DFT results

| Compound | Space group | Case | Method | Remark | Lowest principal component of the activation elastic dipole tensor, transition state minus the orientation average of the ground state (positive if the crystal expands) [eV] | Second-largest eigenvalue of the migration dipole tensor P_sad − ⟨Pgs⟩, ground state averaged over its orientations, positive sign for dilation [eV] | max. principal value of the migration dipole tensor, transition state minus orientational average of the ground state (> 0 for expansion) [eV] |
|---|---|---|---|---|---|---|---|
| A-type La2O3 | - | diffusion of interstitial cobalt, path: the lowest for long-range travel within one plane, charge +1 | HSE06 hybrid DFT | the supercell may bias an open shell's anisotropy; not checked against measurements | 6.5 | 8.9 | 15.7 |
| rutile SnO2 | P42/mnm | S migration by the vacancy mechanism, path: the lowest for long-range travel along one line, on O's site, paired with a vacancy of O, charge +2 | HSE06 hybrid DFT | a rival form or path lies close; not checked against measurements | -16.2 | 5.2 | 13.5 |
| Ni | Fm-3m | Nb migration by the vacancy mechanism, path: the lowest for long-range travel, on Ni's site, paired with a vacancy of Ni | DFT (PBEsol) | the same calculation in RPBE missed its lab check | -2.2 | 1.3 | 9.1 |
| rutile GeO2 | P42/mnm | W migration by the interstitial mechanism, path: the lowest for long-range travel along one line, charge +3 | r2SCAN meta-GGA | a rival form or path lies close; the supercell may bias an open shell's anisotropy; not checked against measurements | -24.5 | -13.2 | 15.4 |
| zinc-blende ZnS | F-43m | Cl migration by the interstitial mechanism, path: the lowest for long-range travel, charge +1 | DFT (PBEsol) | a rival form or path lies close; not checked against measurements | -1.8 | -1.4 | 2.4 |
| cubic Y2O3 | - | diffusion of interstitial cobalt, path: the lowest for long-range travel, charge +1 | r2SCAN meta-GGA | the supercell may bias an open shell's anisotropy; not checked against measurements | -4.6 | 5.3 | 6.8 |
| cubic GaP | - | diffusion of interstitial hafnium, path: the lowest for long-range travel, charge +4 | r2SCAN meta-GGA | not checked against measurements | -7.7 | 5.2 | 5.2 |
| B3 AlAs | - | diffusion of interstitial manganese, path: the lowest for long-range travel, charge +2 | DFT (PBEsol) | not checked against measurements | 0.9 | 2.4 | 2.4 |
| anatase (TiO2) | - | diffusion of interstitial gold, path: the lowest for long-range travel, charge +3 | HSE06 hybrid DFT | not checked against measurements | -5.3 | 4.2 | 10.9 |
| cubic BAs | F-43m, #216 | diffusion of interstitial hafnium, path: the lowest for long-range travel, charge 0 | HSE06 hybrid DFT | not checked against measurements | -1.4 | 2.0 | 18.9 |
| bcc W | - | vacancy-mediated palladium diffusion on the tungsten sublattice, path: the lowest for long-range travel | r2SCAN meta-GGA | the same calculation in PBEsol missed its lab check | -4.4 | 4.0 | 6.3 |
| Cu2O | Pn-3m | S migration by the interstitial mechanism, path: the lowest for long-range travel, charge 0 | DFT (PBEsol) | a rival form or path lies close; the supercell may bias an open shell's anisotropy; an unconfirmed saddle; depends on the cell's size; not checked against measurements | -11.5 | -11.3 | -6.6 |